r²SCAN predicts that BaLa2Se3 (space group P-3m1) has a DOS within ~0.2 eV of E_F of 0.442 states/eV per atom.
MS0 predicts that the (110) surface of CaInN (space group P4/nmm) (10.2 Å film) (remark: doubtful) has a DOS within ~0.2 eV of E_F of 0.164 states/eV per atom.
HSE gives the tetragonal YbNi4As2 (001) surface (space group #136) (3.7 Å thick) a DOS within ~0.2 eV of E_F of 0.617 states/eV per atom.
LDA gives the (10-10) surface of ScCu3Ga2 (space group P63/mmc) (3.6 Å film) (remark: doubtful) a DOS within ~0.2 eV of E_F of 0.724 states/eV per atom.
HSE gives the rhombohedral SrLaTeSe (11-20) surface (space group #160) (11.0 Å thick) a DOS within ~0.2 eV of E_F of 0.394 states/eV per atom.
HISS predicts that the (010) surface of EuIrSn2 (space group Cmcm) (5.5 Å film) has a DOS within ~0.2 eV of E_F of 0.489 states/eV per atom, a spin polarisation in the vicinity of the Fermi level of 12.03 % and a largest atomic spin magnetic moment of 6.981 Bohr magnetons.
GGA-PBEsol gives the (10-10) surface of Au5Ag (space group P-62m) (8.6 Å film) a DOS within ~0.2 eV of E_F of 0.286 states/eV per atom.
r2SCAN+SOC gives the rhombohedral AgCu8 (0001) surface (space group #148) (18.8 Å thick) a DOS within ~0.2 eV of E_F of 0.303 states/eV per atom.
rev-vdW-DF2 predicts that the tetragonal SrAuZnSi2 (100) surface (space group #119) (8.5 Å thick) has a DOS within ~0.2 eV of E_F of 0.356 states/eV per atom.
vdW-DF2 gives the (110) surface of AgZnTe2 (space group I-42d) (6.6 Å film) a DOS within ~0.2 eV of E_F of 1.081 states/eV per atom.
vdW-DF3-opt2 predicts that the orthorhombic Sc7Rh2Se2 (010) surface (space group #44) (14.0 Å thick) has a DOS within ~0.2 eV of E_F of 1.009 states/eV per atom.
optB88-vdW predicts that a (10-10) film of Ta2NbP3 (about 10 Å thick ({11-20} on the underlying hexagonal axes), with Mo for the outermost Ta) has a DOS within ~0.2 eV of E_F of 0.625 states/eV per atom.
GGA-PBEsol gives a (10-10) film of LaNi2Ga (about 11 Å thick (on the ordered crystal's own axes), with Y for the outermost La) a DOS within ~0.2 eV of E_F of 0.784 states/eV per atom.
optB88-vdW predicts that a (001) slab of Ni3GeSi2 (approximately 8 Å in thickness, {101}-oriented with respect to the parent tetragonal axes) has a DOS within ~0.2 eV of E_F of 0.514 states/eV per atom.
GGA-PBEsol predicts that the monoclinic ZrTiNbN3 (010) surface (space group #15) (9.3 Å thick) has a DOS within ~0.2 eV of E_F of 0.451 states/eV per atom.
GGA-PBEsol gives tetragonal Ir2CoPt (space group #99) a DOS within ~0.2 eV of E_F of 1.122 states/eV per atom, a mean Fermi velocity ⟨v_F⟩ of 3.809 10⁵ m/s, a spin polarisation in the vicinity of the Fermi level of -16.61 %, a G_VRH of 173.6 GPa, a modulus of elasticity (Hill average) of 438.4 GPa and an elastic stiffness coefficient c11 of 595.1 GPa.
LDA predicts that the (100) surface of LaHf2Ir2 (space group I4/mmm) (8.9 Å film) has a DOS within ~0.2 eV of E_F of 1.204 states/eV per atom.
LDA gives the tetragonal Ti4CoCu3 (100) surface (space group #107) (6.4 Å thick) a DOS within ~0.2 eV of E_F of 0.926 states/eV per atom.
HSE12s gives the monoclinic ScCr2Te4 (010) surface (space group #12) (9.9 Å thick) a DOS within ~0.2 eV of E_F of 0.154 states/eV per atom, a spin polarisation in the vicinity of the Fermi level of 100 % and a largest atomic spin magnetic moment of 3.809 Bohr magnetons.
GGA-PBEsol predicts that the (10-10) surface of Ca3PtAl3Sn2 (space group P-62m) (18.8 Å film) has a DOS within ~0.2 eV of E_F of 0.482 states/eV per atom.
r²SCAN predicts that the rhombohedral Mn2AuN (11-20) surface (space group #166) (4.3 Å thick) has a DOS within ~0.2 eV of E_F of 0.605 states/eV per atom, a spin polarisation in the vicinity of the Fermi level of 13.23 % and a largest atomic spin magnetic moment of 3.743 Bohr magnetons.
GGA-PBEsol gives the tetragonal CoCu2Al2 (110) surface (space group #107) (6.3 Å thick) a DOS within ~0.2 eV of E_F of 0.645 states/eV per atom and a largest atomic spin magnetic moment of 0.472 Bohr magnetons.
r²SCAN predicts that WPtCu (space group P4/nmm) has a DOS within ~0.2 eV of E_F of 0.410 states/eV per atom.
HSE predicts that a (001) slab of MgRhZn (thickness ≈ 14 Å, indices referred to the ordered cell, Cd substituted for the outermost Mg) has a DOS within ~0.2 eV of E_F of 0.310 states/eV per atom.